Simulation summary

We ran r2SCAN+U+rVV10 on Sn2VF6 (tin vanadium fluoride) [C2/m] and found that its magnitude of the spin contribution to the vanadium magnetic moment in the presence of SOC is 2.23 Bohr magnetons.